First-principles data

LAK on r²SCAN geometries run on InGaZnO4 (amorphous, quench rate = 3 K/ps), O atom (bonded to 1 In, 1 Ga and 1 Zn; to 2 In, 1 Ga and 1 Zn without the defect; 2.83 Å from the defect) at an O vacancy (charge 0; the missing O was bonded to 1 In, 1 Ga and 1 Zn; nearest metals Zn at 1.5 Å, In at 1.6 Å, Ga at 2.6 Å, Ga at 3.3 Å and In at 3.7 Å) (remark: such values missed their lab check; a learned potential made the glass) finished: oxygen-17 quadrupolar coupling C_Q = 4.18 MHz
r²SCAN with semicore states run on a-InGaO (In:Ga = 3:1), O atom (bonded to 3 In and 1 Ga at 1.98 to 2.26 Å), defect-free, quenched sample 6 (remark: such values missed their lab check; a learned potential made the glass) finished: oxygen-17 quadrupolar coupling C_Q = -2.46 MHz
LAK on r²SCAN geometries run on a-InGaZnO (In:Ga:Zn = 2:1:2), O atom (bonded to 1 In and 3 Zn; 2.95 Å from the defect) at interstitial H (charge -1; as H on metal; nearest metals Zn at 1.7 Å, Zn at 1.7 Å, In at 3.2 Å, In at 3.2 Å and Zn at 3.5 Å) (remark: such values missed their lab check; a learned potential made the glass; usually not the lowest form at this charge) finished: oxygen-17 quadrupolar coupling C_Q = 2.12 MHz
HSE06 on r²SCAN geometries run on a-InZnO (In:Zn = 1:5), O atom (bonded to 1 In and 3 Zn; 3.25 Å from the defect) at interstitial H (charge +1; as a hydroxyl; nearest metals In at 2.5 Å, Zn at 2.5 Å, Zn at 2.6 Å, Zn at 2.8 Å and Zn at 2.8 Å) (remark: such values missed their lab check; a learned potential made the glass; includes a lasting rearrangement of the glass) finished: oxygen-17 quadrupolar coupling C_Q = -3.59 MHz
HSE06 on r²SCAN geometries run on a-InGaZnO (In:Ga:Zn = 3:1:2), O atom (bonded to 4 In; 3.11 Å from the defect) at an O vacancy with one H 2.8 Å away (charge -1; as H on metal; the missing O was bonded to 2 In, 1 Ga and 1 Zn; the metals nearest to the vacant site are In at 1.5 Å, In at 2.1 Å, Zn at 2.2 Å, Ga at 2.2 Å and Ga at 3.4 Å) (remark: such values missed their lab check; a learned potential made the glass; metals trap two of the electrons, and in HSE06 such forms are almost never as stable as charge +1) finished: oxygen-17 quadrupolar coupling C_Q = 1.95 MHz
HSE06 on r²SCAN geometries run on amorphous In-Zn oxide (In:Zn = 1:1), O atom (bonded to 1 In and 3 Zn; 3.59 Å from the defect) at interstitial H (charge +1; as a hydroxyl; nearest metals Zn at 2.5 Å, Zn at 2.5 Å, In at 2.7 Å, In at 3.0 Å and In at 3.0 Å) (remark: such values missed their lab check; a learned potential made the glass) finished: oxygen-17 quadrupolar coupling C_Q = 2.36 MHz
LAK on r²SCAN geometries run on a-InGaZnO (In:Ga:Zn = 1:4:1), O atom (bonded to 2 Ga and 1 Zn at 1.83 to 1.95 Å), defect-free, quenched sample 6 (remark: such values missed their lab check; a learned potential made the glass) finished: oxygen-17 quadrupolar coupling C_Q = 4.78 MHz
HSE06 on r²SCAN geometries run on amorphous In-Zn oxide (In:Zn = 1:2), O atom (bonded to 1 In and 3 Zn; 2.95 Å from the defect) at an O vacancy holding one H (charge +1; as H on metal; the missing O was bonded to 2 In and 1 Zn; nearest metals Zn at 1.8 Å, In at 2.0 Å, In at 2.3 Å, In at 3.2 Å and Zn at 3.5 Å) (remark: such values missed their lab check; a learned potential made the glass) finished: oxygen-17 quadrupolar coupling C_Q = 2.87 MHz
r2SCAN run on amorphous Ga-Zn oxide (Ga:Zn = 1:1), O atom (bonded to 1 Ga and 2 Zn; 2.74 Å from the defect) at an O vacancy (charge 0; the missing O was bonded to 1 Ga and 2 Zn; nearest metals Ga at 1.5 Å, Zn at 1.6 Å, Zn at 1.8 Å, Zn at 2.9 Å and Zn at 3.8 Å) (remark: such values missed their lab check; a learned potential made the glass) finished: oxygen-17 quadrupolar coupling C_Q = 4.98 MHz, electric-field-gradient (EFG) asymmetry η = 0.62
LAK on r²SCAN geometries run on amorphous In-Ga-Zn oxide (In:Ga:Zn = 1:1:2), O atom (bonded to 1 In and 3 Zn at 1.96 to 2.28 Å), defect-free, quenched sample 7 (remark: such values missed their lab check; a learned potential made the glass) finished: oxygen-17 quadrupolar coupling C_Q = 2.49 MHz
r2SCAN run on a-InGaZnO (In:Ga:Zn = 4:1:1), O atom (bonded to 3 In; 2.90 Å from the defect) at an O vacancy with one H 4.0 Å away (charge -1; as H on metal; the missing O was bonded to 4 In; the metals nearest to the vacant site are In at 1.7 Å, In at 1.9 Å, In at 2.0 Å, Zn at 3.7 Å and Ga at 3.8 Å) (remark: such values missed their lab check; a learned potential made the glass; metals trap two of the electrons, and in HSE06 such forms are almost never as stable as charge +1) finished: oxygen-17 quadrupolar coupling C_Q = 4.34 MHz, electric-field-gradient (EFG) asymmetry η = 0.55
LAK on r²SCAN geometries run on a-InGaZnO (In:Ga:Zn = 2:1:3), O atom (bonded to 2 In and 2 Zn at 2.01 to 2.13 Å), defect-free, quenched sample 7 (remark: such values missed their lab check; a learned potential made the glass; the sign means little, as η is near 1) finished: oxygen-17 quadrupolar coupling C_Q = 0.88 MHz
HSE06 on r²SCAN geometries run on a-InGaZnO (In:Ga:Zn = 1:3:6), O atom (bonded to 2 Ga and 1 Zn; 3.56 Å from the defect) at an O vacancy holding two H (charge +2; as one H on metal and a hydroxyl; the missing O was bonded to 1 Ga and 3 Zn; nearest metals Ga at 1.6 Å, Zn at 2.1 Å, Zn at 2.1 Å, Zn at 2.6 Å and In at 3.4 Å) (remark: such values missed their lab check; a learned potential made the glass) finished: oxygen-17 quadrupolar coupling C_Q = 4.70 MHz
HSE06 on r²SCAN geometries run on a-GaZnO (Ga:Zn = 2:1), O atom (bonded to 1 Ga and 2 Zn; 2.85 Å from the defect) at interstitial H (charge +1; as a hydroxyl; nearest metals Zn at 2.4 Å, Ga at 2.4 Å, Ga at 2.5 Å, Zn at 2.6 Å and Ga at 2.7 Å) (remark: such values missed their lab check; a learned potential made the glass; the sign means little, as η is near 1) finished: oxygen-17 quadrupolar coupling C_Q = 4.45 MHz
r²SCAN with semicore states run on amorphous In-Ga-Zn oxide (In:Ga:Zn = 2:3:1), O atom (bonded to 1 In and 2 Ga at 1.81 to 2.17 Å), defect-free, quenched sample 5 (remark: such values missed their lab check; a learned potential made the glass) finished: oxygen-17 quadrupolar coupling C_Q = 5.92 MHz
LAK on r²SCAN geometries run on a-InZnO (In:Zn = 1:3), O atom (bonded to 4 Zn; 3.00 Å from the defect) at interstitial H (charge -1; as H on metal; nearest metals Zn at 1.6 Å, Zn at 2.4 Å, Zn at 2.4 Å, Zn at 2.7 Å and Zn at 3.2 Å) (remark: such values missed their lab check; a learned potential made the glass; usually not the lowest form at this charge; includes a lasting rearrangement of the glass) finished: oxygen-17 quadrupolar coupling C_Q = -1.27 MHz
r2SCAN run on a-InGaZnO (In:Ga:Zn = 3:2:1), O atom (bonded to 1 In and 1 Ga; to 2 In and 1 Ga without the defect; 1.68 Å from the defect) at interstitial H (charge +1; as a hydroxyl; nearest metals In at 2.5 Å, Zn at 2.5 Å, Zn at 2.8 Å, In at 2.9 Å and In at 3.0 Å) (remark: such values missed their lab check; a learned potential made the glass; the sign means little, as η is near 1) finished: oxygen-17 quadrupolar coupling C_Q = -3.62 MHz, electric-field-gradient (EFG) asymmetry η = 0.91
HSE06 on r²SCAN geometries run on a-InGaO (In:Ga = 2:1), O atom (bonded to 2 In and 1 Ga; 3.76 Å from the defect) at interstitial H (charge -1; as H on metal; nearest metals In at 1.8 Å, In at 1.8 Å, Ga at 3.0 Å, Ga at 3.1 Å and In at 3.3 Å) (remark: such values missed their lab check; a learned potential made the glass; usually not the lowest form at this charge) finished: oxygen-17 quadrupolar coupling C_Q = 3.12 MHz
LAK on r²SCAN geometries run on a-InZnO (In:Zn = 5:1), O atom (bonded to 3 In and 1 Zn; 2.87 Å from the defect) at interstitial H (charge -1; as H on metal; nearest metals In at 1.9 Å, In at 2.0 Å, In at 2.8 Å, Zn at 3.0 Å and In at 3.2 Å) (remark: such values missed their lab check; a learned potential made the glass; usually not the lowest form at this charge; includes a lasting rearrangement of the glass) finished: oxygen-17 quadrupolar coupling C_Q = -1.40 MHz
LAK on r²SCAN geometries run on a-InGaZnO (In:Ga:Zn = 3:1:1), O atom (bonded to 4 In; 3.52 Å from the defect) at interstitial H (charge -1; as H on metal; nearest metals Zn at 1.9 Å, In at 1.9 Å, In at 2.1 Å, In at 3.1 Å and In at 3.2 Å) (remark: such values missed their lab check; a learned potential made the glass; usually not the lowest form at this charge; includes a lasting rearrangement of the glass) finished: oxygen-17 quadrupolar coupling C_Q = 2.32 MHz
HSE06 on r²SCAN geometries run on amorphous In-Ga-Zn oxide (In:Ga:Zn = 1:3:2), O atom (bonded to 1 In, 1 Ga and 1 Zn; 3.02 Å from the defect) at an O vacancy with one H 2.5 Å away (charge -1; as H on metal; the missing O was bonded to 2 In, 1 Ga and 1 Zn; the metals nearest to the vacant site are In at 1.8 Å, In at 1.9 Å, Ga at 2.3 Å, Zn at 2.5 Å and Zn at 3.7 Å) (remark: such values missed their lab check; a learned potential made the glass; metals trap two of the electrons, and in HSE06 such forms are almost never as stable as charge +1) finished: oxygen-17 quadrupolar coupling C_Q = 5.67 MHz
HSE06 on r²SCAN geometries run on a-InGaZnO (In:Ga:Zn = 5:1:3), O atom (bonded to 3 In and 1 Zn; 3.72 Å from the defect) at interstitial H (charge +1; as a hydroxyl; nearest metals Ga at 2.5 Å, In at 2.6 Å, In at 2.6 Å, In at 2.9 Å and In at 3.1 Å) (remark: such values missed their lab check; a learned potential made the glass) finished: oxygen-17 quadrupolar coupling C_Q = 1.91 MHz
r2SCAN run on a-InGaZnO (In:Ga:Zn = 5:1:6), O atom (bonded to 4 In; 2.92 Å from the defect) at an O vacancy (charge 0; the missing O was bonded to 3 In; nearest metals In at 1.5 Å, In at 2.2 Å, In at 2.6 Å, In at 3.5 Å and Zn at 3.5 Å) (remark: such values missed their lab check; a learned potential made the glass; includes a lasting rearrangement of the glass) finished: oxygen-17 quadrupolar coupling C_Q = 2.96 MHz, electric-field-gradient (EFG) asymmetry η = 0.62
LAK on r²SCAN geometries run on a-GaZnO (Ga:Zn = 1:5), O atom (bonded to 1 Ga and 3 Zn; 3.11 Å from the defect) at an O vacancy holding one H (charge +1; as H on metal; the missing O was bonded to 1 Ga and 3 Zn; nearest metals Zn at 1.7 Å, Zn at 2.1 Å, Zn at 2.2 Å, Ga at 3.0 Å and Zn at 3.4 Å) (remark: such values missed their lab check; a learned potential made the glass) finished: oxygen-17 quadrupolar coupling C_Q = 2.04 MHz